Si, H-C pair (H_i–C_Si), charge 0, spin 1/2, about C3v symmetry, nucleus: Si with 4 Si at 2.35 to 2.37 Å, 3.86 Å from the atom with the most spin, mean of 6 alike
functional: DD-PBE0 on HSE06 geometries
N↑ − N↓ in the atom's Voronoi cell: 0.006 electrons